Calculated properties

| Compound | Space group | Functional | Magnetic moment per atom [μB per atom] |
|---|---|---|---|
| VSn4S4Se6 | P3m1 | MGGAC | 0.1 |